First-principles data

Calculations on the gas-phase reaction [LiMe]2 → 2 LiMe with ωB97M-V//PBE0-D3(BJ) yield a Gibbs energy of reaction at 700 K and 1 bar of 98 kJ/mol.